Simulation summary

At the DFT (r2SCAN) level, the (110) cubic CsNi2F6 surface in Fd-3m, #227 (terminated by 2 F, with Ni beneath and, on the other side, CsNiF2-terminated, with 2 F beneath) shows a mean surface excess energy per unit area of 0.72 J m⁻² and an average isotropic surface stress (positive = tensile) of 0.3 N/m.

According to r²SCAN+rVV10, the (010) surface plane of orthorhombic K3AsS4 (potassium tetrathioarsenate) in Pnma, #62 (K-terminated, with S beneath) has a surface formation energy of 0.3 J m⁻².